Calculated properties

InGaZnO4 (amorphous), O vacancy (charge +1; the missing O was bonded to 1 In and 3 Ga; nearest metals Ga at 2.0 Å, Ga at 2.3 Å, Ga at 2.4 Å, In at 2.5 Å and Ga at 3.7 Å) by LAK on r2SCAN geometries (remark: not checked against measurements; a learned potential made the glass; it may ionize in a larger cell; this form is never the stable one in HSE06) → second-moment width √M2 of the full In, Ga and H ESR hyperfine envelope 103.6 mT, rms width of the whole ESR spectrum from In, Ga and H hyperfine coupling with the dominant nucleus omitted 31.7 mT, effective fraction of the ~170-atom cell over which the spin is delocalised (participation ratio) 0.036
amorphous InGaZnO_x (In/Ga/Zn molar ratio 1/1/2), O vacancy (charge +1; the missing O was bonded to 2 In and 2 Zn; nearest metals Zn at 1.8 Å, In at 2.2 Å, In at 2.5 Å, Zn at 2.6 Å and Ga at 3.3 Å) by HSE06 on r2SCAN geometries (remark: not checked against measurements; a learned potential made the glass; this form is never the stable one in HSE06) → second-moment width √M2 of the full In, Ga and H ESR hyperfine envelope 151.0 mT, rms width of the whole ESR spectrum from In, Ga and H hyperfine coupling with the dominant nucleus omitted 46.0 mT, effective fraction of the ~160-atom cell over which the spin is delocalised (participation ratio) 0.069
amorphous Ga-Zn oxide (Ga:Zn = 1:5), O vacancy (charge +1; the missing O was bonded to 2 Ga and 1 Zn; nearest metals Ga at 1.8 Å, Ga at 2.0 Å, Zn at 2.6 Å, Zn at 3.0 Å and Zn at 3.4 Å) by DFT-r2SCAN (remark: not checked against measurements; a learned potential made the glass; this form is never the stable one in HSE06) → second-moment width √M2 of the full In, Ga and H ESR hyperfine envelope 37.9 mT, rms width of the whole ESR spectrum from In, Ga and H hyperfine coupling with the dominant nucleus omitted 22.3 mT, effective fraction of the ~150-atom cell over which the spin is delocalised (participation ratio) 0.068
amorphous gallium zinc oxide with an atomic Ga:Zn ratio of 5:1, O vacancy holding one H (charge 0; as H on metal; the missing O was bonded to 3 Ga; nearest metals Ga at 1.6 Å, Ga at 1.7 Å, Ga at 1.9 Å, Zn at 3.2 Å and Ga at 3.3 Å) by DFT-r2SCAN (remark: not checked against measurements; a learned potential made the glass; this form is never the stable one in HSE06) → second-moment width √M2 of the full In, Ga and H ESR hyperfine envelope 71.5 mT, rms width of the whole ESR spectrum from In, Ga and H hyperfine coupling with the dominant nucleus omitted 29.0 mT, effective fraction of the ~170-atom cell over which the spin is delocalised (participation ratio) 0.045
Ga2O3 (amorphous), O vacancy holding one H (charge 0; as H on metal; the missing O was bonded to 3 Ga; nearest metals Ga at 1.7 Å, Ga at 1.9 Å, Ga at 2.5 Å, Ga at 3.3 Å and Ga at 3.3 Å) by LAK on r2SCAN geometries (remark: not checked against measurements; a learned potential made the glass; this form is never the stable one in HSE06) → second-moment width √M2 of the full In, Ga and H ESR hyperfine envelope 168.0 mT, rms width of the whole ESR spectrum from In, Ga and H hyperfine coupling with the dominant nucleus omitted 15.2 mT, effective fraction of the ~180-atom cell over which the spin is delocalised (participation ratio) 0.020
amorphous InGaZnO_x (In/Ga/Zn molar ratio 1/3/6), O vacancy (charge +1; the missing O was bonded to 2 Ga and 1 Zn; nearest metals Ga at 1.8 Å, Zn at 2.2 Å, Ga at 2.3 Å, Zn at 3.1 Å and Ga at 3.1 Å) by LAK on r2SCAN geometries (remark: not checked against measurements; a learned potential made the glass; it may ionize in a larger cell; this form is never the stable one in HSE06) → second-moment width √M2 of the full In, Ga and H ESR hyperfine envelope 110.7 mT, rms width of the whole ESR spectrum from In, Ga and H hyperfine coupling with the dominant nucleus omitted 5.5 mT, effective fraction of the ~150-atom cell over which the spin is delocalised (participation ratio) 0.034